DFT results

compound & space group & theory & r2SCAN band gap with spin-orbit coupling [eV] \\
\hline
LiMgPaS4 & Imma & r²SCAN + SOC & 1.82 \\
Ag$_{3}$TeF$_{7}$ & Cmc2$_{1}$ & r²SCAN + SOC & 2.39 \\
RaUSi2O8 & Cmcm & r²SCAN + SOC & 2.49 \\
TiRuRhAl & F-43m & r²SCAN + SOC & 0.00 \\